Simulation summary

Q: What does r2SCAN+U give for monoclinic AlMnLi2O4 in P21/c?
A: The manganese 3d occupation number per atom is 5.0, the manganese 3d band centre (filled states only, valence band top at zero) is -3.11 eV, the aluminum 3p occupation number per atom is 0.7, the aluminum 3p band centre (filled states only, valence band top at zero) is -4.18 eV, the oxygen 2p occupation number per atom is 5.2 and the oxygen 2p band centre (filled states only, valence band top at zero) is -2.97 eV.